Calculated properties

ScAu2Al [Fm-3m], (110) surface, 11.5 Å film
functional: rev-vdW-DF2
DOS near E<sub>F</sub> (about ±0.2 eV): 0.519 states/eV per atom